DFT results

* InGaZnO₄ (amorphous), Ga atom (bonded to 5 O; 3.96 Å from the defect) at an O vacancy holding one H (charge -1; as H on metal; the missing O was bonded to 1 In, 1 Ga and 1 Zn; nearest metals Ga at 1.4 Å, In at 1.7 Å, Zn at 2.2 Å, Zn at 3.3 Å and In at 3.5 Å): r²SCAN (remark: not checked against measurements; a learned potential made the glass; metals trap two of the electrons, and in HSE06 such forms are almost never as stable as charge +1; without the cell's charged background, about 0.2 eV higher per unit of positive charge; with the core hole its sign may differ) Ga 1s XPS binding energy shift (initial-state approximation) referenced to the mean of all Ga sites in the defect-free film -0.60 eV, initial-state chemical shift of the Ga 1s XPS binding energy from the same atom's defect-free value 0.08 eV